Computed values

crystal & space group & case & method & result \\
\hline
ZnGa2VO6 & C2/c & (110) surface, ending in O over O and V & r2SCAN+U & E − E$_{VBM}$ of occupied surface states 0.54 eV; tensile surface stress τ averaged over in-plane directions 2.5 N/m \\
Cs1 H1 S1 & I4/m, no. 87 & (101) surface plane, Cs-terminated, with CsS$_{2}$H beneath & r2SCAN+rVV10 & E − E$_{VBM}$ of occupied surface states 0.18 eV; tensile surface stress τ averaged over in-plane directions 0.2 N/m \\
Ge1 O4 V1 & Cmmm, no. 65 & (100) surface plane, O-terminated, with GeVO$_{2}$ beneath & r2SCAN+U & E − E$_{VBM}$ of occupied surface states 0.52 eV; unoccupied surface-state position below the conduction band edge 0.18 eV; tensile surface stress τ averaged over in-plane directions 0.9 N/m \\
Co1 F4 Li1 & P2$_{1}$/c, no. 14 & (010) surface plane, F-terminated, with F and LiCo beneath & r2SCAN+U & E − E$_{VBM}$ of occupied surface states 0.54 eV; tensile surface stress τ averaged over in-plane directions 0.3 N/m \\
Cl4 Cs1 Fe1 & Pnma, no. 62 & (001) surface plane, Cl-terminated, with Cl and CsCl$_{2}$ beneath & r2SCAN+U+rVV10 & E − E$_{VBM}$ of occupied surface states 0.22 eV; tensile surface stress τ averaged over in-plane directions 0.1 N/m \\
O5 S1 Ti1 & Pnma, no. 62 & (100) surface plane, O-terminated, with S beneath & DFT-r2SCAN & E − E$_{VBM}$ of occupied surface states 0.22 eV; tensile surface stress τ averaged over in-plane directions 0.7 N/m \\
Ca5 Co1 O6 & C2/m, no. 12 & (131) surface plane, Ca5 Co1 O6-terminated, with Ca5 Co1 O6 beneath & r2SCAN+U & E − E$_{VBM}$ of occupied surface states 0.16 eV; tensile surface stress τ averaged over in-plane directions 2.1 N/m \\
Ba1 O6 P2 & P2$_{1}$2$_{1}$2$_{1}$, no. 19 & (010) surface plane, O-terminated, with P and 2 O beneath & DFT-r2SCAN & E − E$_{VBM}$ of occupied surface states 0.93 eV; tensile surface stress τ averaged over in-plane directions 0.5 N/m \\